Calculated properties

The band of the symmetric C-H stretch of CH3 bonded to Si (3 modes per cell) at the reacting site after the step SiMe3(NMe2) → SiMe3* + NMe2* on bare InAs(110) (cell area 1.6 nm²) was studied in GGA-PBEsol (remark: not checked against measurements; the product may have lower forms; rough, from few k-points), where its IIR per cell (in-plane, x + y) equals 56 km/mol.